Calculated properties

missing oxygen atom in the amorphous InGaZnO4 network, 168-atom supercell, sample 1 by HSE06 + transition-state theory with r2SCAN prefactors (remark: a learned potential made the glass; not checked against measurements; the highest saddle's energy is only estimated) → log10 of the defect's diffusivity in cm²/s (charge +2, at 100 °C) -22.8, log10 of the defect's diffusivity in cm²/s (charge +2, at 200 °C) -18.2, log10 of the defect's diffusivity in cm²/s (charge +2, at 300 °C) -15.3, log10 of the defect's diffusivity in cm²/s (charge +2, at 400 °C) -13.2